{"formula": "NbVN2", "sg": "Pmm2", "case": "2 + 2 superlattice", "xc": "PET-MAD-S 1.6 (machine-learned potential)", "mean atomic volume [A^3/atom]": 10}
{"formula": "ordered Mg0.75Zn0.25Se0.25Te0.75", "sg": "Cm", "xc": "MACE-MPA-0 (machine-learned potential)", "mean atomic volume [A^3/atom]": 31}
{"formula": "CsZnBiF6", "sg": "P312", "xc": "PBEsol", "mean atomic volume [A^3/atom]": 21}
{"formula": "BeCdSeTe", "sg": "Pmm2", "case": "+1.5% strain applied along the [001] axis", "xc": "PET-OMAD-S (machine-learned potential)", "mean atomic volume [A^3/atom]": 25}
{"formula": "Sc4SbS4", "sg": "I4/m", "xc": "r2SCAN", "mean atomic volume [A^3/atom]": 21}
{"formula": "CSi7", "sg": "R3", "xc": "GFN1-xTB (tight binding)", "mean atomic volume [A^3/atom]": 17}
{"formula": "Na2PbSnCl6", "sg": "R3", "xc": "B3LYP+SOC", "mean atomic volume [A^3/atom]": 32}
{"formula": "Nb2TiMo", "sg": "C2/m", "xc": "PET-MAD-S 1.6 (machine-learned potential)", "mean atomic volume [A^3/atom]": 17}